Computed values

second transition state (TS2) on the pathway in which HF$_{2}$⁻ attacks InCl$_{2}$(H$_{2}$O)-NHIn(OH)$_{2}$(H$_{2}$O) (a cluster representing InN) in water and breaks its In–N bond, 3 further explicit waters, etchant at 1 mol/L, a path on which the metal first binds the new group; at this point: In-N breaks and H transfer
functional: ωB97M-V/SMD//B3LYP-D4
Wiberg bond index of the In–N bond to the leaving group: 0.12
IAO atomic charge at the In centre: 1.32 e
IAO partial charge of the leaving nitrogen atom: -1.03 e

aqueous InCl2(H2O)-NH2, before any attack on the bond shown by the dash
functional: ωB97M-V/SMD//B3LYP-D4
Wiberg bond index of the In–N bond to the leaving group: 0.40
IAO atomic charge at the In centre: 1.39 e
IAO partial charge of the leaving nitrogen atom: -0.82 e
orbital energy of the HOMO: -10.708 eV
LUMO energy (may be a diffuse state): 0.014 eV